{"formula": "orthorhombic InB7N8", "sg": "Cmm2", "case": "at 8 GPa", "xc": "r2SCAN+rVV10", "remark": "doubtful", "mh* (harmonic average over directions) [m₀]": 0.699}